When Ag3In (space group I4/mmm) (at 6 GPa) is calculated with GGA-PBEsol, the lattice constant a is 4.070 Å, the lattice constant c is 8.137 Å, the density is 10.80 g/cm³, the mean distance to the nearest neighbour is 2.877 Å and the mean distance from the Ag site to its 12 nearest neighbours is 2.877 Å.
When BaCo2AsPO8 (space group R3) is calculated with GGA-PBE, the lattice constant a is 4.903 Å, the lattice constant c is 24.48 Å, the density is 4.782 g/cm³ and the mean distance to the nearest neighbour is 1.803 Å.
When tetragonal nickel silver silicide (NiAgSi4) (space group P4/mmm) is calculated with GGA-PBEsol, the lattice constant a is 3.763 Å, the lattice constant c is 6.514 Å, the density is 5.021 g/cm³, the mean distance to the nearest neighbour is 2.396 Å, the shortest distance from Ag to its first shell of neighbours is 2.642 Å and the longest distance from Ag to its first shell of neighbours is 2.642 Å.
We ran GGA-PBE on a sheet of Ge2MoCrTe6 and found that its lattice constant a is 6.975 Å, its mean distance to the nearest neighbour is 2.626 Å and its height between the outermost atoms is 3.483 Å.